- ThPb [R-3m], (11-20) surface, 7.0 Å film: DFT-r2SCAN average nearest-neighbor distance 3.309 Å, slab thickness d between the centres of the outermost atoms 4.894 Å, shortest nearest-neighbor distance 3.288 Å